IrPSe (P2<sub>1</sub>/c), 193Ir Mössbauer parameters by r²SCAN -> electric quadrupole splitting at the iridium nucleus 1.45 mm/s, main component V<sub>zz</sub> of the EFG tensor at Ir 9.24 ×10²¹ V/m², asymmetry parameter η of the Ir EFG tensor 0.33
Ir4Al (I4/m), 193Ir Mössbauer spectrum by r²SCAN -> electric quadrupole splitting at the iridium nucleus 1.22 mm/s, main component V<sub>zz</sub> of the EFG tensor at Ir 7.41 ×10²¹ V/m², asymmetry parameter η of the Ir EFG tensor 0.66
La<sub>2</sub>NiIr (P2<sub>1</sub>/m), 193Ir Mössbauer parameters by r²SCAN -> electric quadrupole splitting at the iridium nucleus 2.67 mm/s, main component V<sub>zz</sub> of the EFG tensor at Ir 15.9 ×10²¹ V/m², asymmetry parameter η of the Ir EFG tensor 0.74
La8IrCu2 (C2/m), 193Ir Mössbauer spectrum by r²SCAN -> electric quadrupole splitting at the iridium nucleus -1.60 mm/s, main component V<sub>zz</sub> of the EFG tensor at Ir -9.85 ×10²¹ V/m², asymmetry parameter η of the Ir EFG tensor 0.56
Ru<sub>3</sub>AuAl<sub>4</sub> (Pmmm), 197Au Mössbauer parameters by r²SCAN -> electric quadrupole splitting at the gold nucleus 3.67 mm/s, main component V<sub>zz</sub> of the EFG tensor at Au 34.3 ×10²¹ V/m², asymmetry parameter η of the Au EFG tensor 0.24
LaAu<sub>2</sub>Zn<sub>3</sub> (P6/mmm), 197Au Mössbauer parameters by r²SCAN -> electric quadrupole splitting at the gold nucleus -1.81 mm/s, main component V<sub>zz</sub> of the EFG tensor at Au -17.0 ×10²¹ V/m², asymmetry parameter η of the Au EFG tensor 0.00
Y<sub>2</sub>RuAu (P4/mmm), 197Au Mössbauer parameters by r²SCAN -> electric quadrupole splitting at the gold nucleus 0.69 mm/s, main component V<sub>zz</sub> of the EFG tensor at Au 6.46 ×10²¹ V/m², asymmetry parameter η of the Au EFG tensor 0.00
Mg<sub>2</sub>IrZn (Cmcm), 193Ir Mössbauer parameters by r²SCAN -> electric quadrupole splitting at the iridium nucleus -1.58 mm/s, main component V<sub>zz</sub> of the EFG tensor at Ir -9.55 ×10²¹ V/m², asymmetry parameter η of the Ir EFG tensor 0.68
SrMgIrZn (R3m), 193Ir Mössbauer spectrum by r²SCAN -> electric quadrupole splitting at the iridium nucleus 1.90 mm/s, main component V<sub>zz</sub> of the EFG tensor at Ir 12.3 ×10²¹ V/m², asymmetry parameter η of the Ir EFG tensor 0.00
SrCaAu<sub>2</sub>Sb<sub>2</sub> (P-3m1), 197Au Mössbauer parameters by r2SCAN+rVV10 -> electric quadrupole splitting at the gold nucleus 4.02 mm/s, main component V<sub>zz</sub> of the EFG tensor at Au 37.9 ×10²¹ V/m², asymmetry parameter η of the Au EFG tensor 0.00
Ca4AuIn (P21/m), 197Au Mössbauer spectrum by r²SCAN -> electric quadrupole splitting at the gold nucleus 1.10 mm/s, main component V<sub>zz</sub> of the EFG tensor at Au 10.4 ×10²¹ V/m², asymmetry parameter η of the Au EFG tensor 0.04
La<sub>2</sub>Ni<sub>3</sub>IrAs<sub>4</sub> (P-4m2), 193Ir Mössbauer parameters by r²SCAN -> electric quadrupole splitting at the iridium nucleus -2.02 mm/s, main component V<sub>zz</sub> of the EFG tensor at Ir -13.1 ×10²¹ V/m², asymmetry parameter η of the Ir EFG tensor 0.00
TiPtCuAu (I-4m2), 197Au Mössbauer spectrum by r²SCAN -> electric quadrupole splitting at the gold nucleus -0.27 mm/s, main component V<sub>zz</sub> of the EFG tensor at Au -2.58 ×10²¹ V/m², asymmetry parameter η of the Au EFG tensor 0.00
Rh<sub>3</sub>IrPt<sub>2</sub> (P4/mmm), 193Ir Mössbauer parameters by r²SCAN -> electric quadrupole splitting at the iridium nucleus -0.19 mm/s, main component V<sub>zz</sub> of the EFG tensor at Ir -1.25 ×10²¹ V/m², asymmetry parameter η of the Ir EFG tensor 0.00
MgPd<sub>3</sub>Au<sub>2</sub> (Cmmm), 197Au Mössbauer parameters by r²SCAN -> electric quadrupole splitting at the gold nucleus -0.72 mm/s, main component V<sub>zz</sub> of the EFG tensor at Au -6.62 ×10²¹ V/m², asymmetry parameter η of the Au EFG tensor 0.35
Cu<sub>5</sub>Au (P4/mmm), 197Au Mössbauer parameters by r²SCAN -> electric quadrupole splitting at the gold nucleus 0.96 mm/s, main component V<sub>zz</sub> of the EFG tensor at Au 9.06 ×10²¹ V/m², asymmetry parameter η of the Au EFG tensor 0.00
Y<sub>4</sub>Cu<sub>3</sub>Au (Pmm2), 197Au Mössbauer parameters by r²SCAN -> electric quadrupole splitting at the gold nucleus 2.73 mm/s, main component V<sub>zz</sub> of the EFG tensor at Au 22.8 ×10²¹ V/m², asymmetry parameter η of the Au EFG tensor 0.91
SrIr<sub>4</sub>Ge<sub>6</sub> (I-42m), 193Ir Mössbauer parameters by r²SCAN -> electric quadrupole splitting at the iridium nucleus 1.81 mm/s, main component V<sub>zz</sub> of the EFG tensor at Ir 11.7 ×10²¹ V/m², asymmetry parameter η of the Ir EFG tensor 0.16
Ni3Pt2Au (P4/mmm), 197Au Mössbauer spectrum by r²SCAN -> electric quadrupole splitting at the gold nucleus 0.70 mm/s, main component V<sub>zz</sub> of the EFG tensor at Au 6.63 ×10²¹ V/m², asymmetry parameter η of the Au EFG tensor 0.00
LaIr<sub>4</sub>B<sub>4</sub> (P4<sub>2</sub>/n), 193Ir Mössbauer parameters by r²SCAN -> electric quadrupole splitting at the iridium nucleus -2.01 mm/s, main component V<sub>zz</sub> of the EFG tensor at Ir -12.2 ×10²¹ V/m², asymmetry parameter η of the Ir EFG tensor 0.63
Ba<sub>8</sub>PtAgAu<sub>2</sub> (P2/m), 197Au Mössbauer parameters by r²SCAN -> electric quadrupole splitting at the gold nucleus 0.58 mm/s, main component V<sub>zz</sub> of the EFG tensor at Au 4.86 ×10²¹ V/m², asymmetry parameter η of the Au EFG tensor 0.89
K3AuS13 (P2/c), 197Au Mössbauer spectrum by r2SCAN+rVV10 -> electric quadrupole splitting at the gold nucleus 2.03 mm/s, main component V<sub>zz</sub> of the EFG tensor at Au 19.1 ×10²¹ V/m², asymmetry parameter η of the Au EFG tensor 0.07
LaPt<sub>2</sub>AuSi (P4/nmm), 197Au Mössbauer parameters by r²SCAN -> electric quadrupole splitting at the gold nucleus 0.58 mm/s, main component V<sub>zz</sub> of the EFG tensor at Au 5.45 ×10²¹ V/m², asymmetry parameter η of the Au EFG tensor 0.00
AgAuZn2 (Cm), 197Au Mössbauer spectrum by r²SCAN -> electric quadrupole splitting at the gold nucleus -0.62 mm/s, main component V<sub>zz</sub> of the EFG tensor at Au -5.85 ×10²¹ V/m², asymmetry parameter η of the Au EFG tensor 0.02